At the r2SCAN level, the (110) face of tetragonal Ta2Ru3Al (P4/mmm, tetragonal) (8.8 Å thick) shows a surface energy of 2.3 J/m².
At the r2SCAN level, the (110) face of orthorhombic CaPtAl4 (Cmcm, orthorhombic) (12.1 Å thick) shows a surface energy of 1.3 J/m².
According to HSE06, the (100) face of monoclinic Sr2In3Bi2 (C2/m, monoclinic) (5.6 Å thick) (remark: doubtful: it includes the strain energy of another functional's geometry) has a surface energy of 0.4 J/m².
According to PBEsol, the (100) surface of AlBP2 (Pmn21) (12.1 Å film) has a surface energy of 0.6 J/m².
According to HSEsol, the (010) face of monoclinic BaCuBiSe3 (P2_1/m, monoclinic) (8.3 Å thick) (remark: doubtful: it includes the strain energy of another functional's geometry) has a surface energy of 0.5 J/m².
At the LDA level, the (11-20) face of hexagonal LaAgPb (P6_3mc, hexagonal) (4.9 Å thick) (remark: doubtful: it includes the strain energy of another functional's geometry) shows a surface energy of 1.1 J/m².
According to r2SCAN, the (110) face of tetragonal VW3Cr4 (P4/mmm, tetragonal) (8.4 Å thick) has a surface energy of 3.5 J/m².
At the SG4 level, the (11-20) face of rhombohedral Pb2CdSnSe4 (R3m, rhombohedral) (10.5 Å thick) (remark: doubtful: it includes the strain energy of another functional's geometry) shows a surface energy of 0.4 J/m².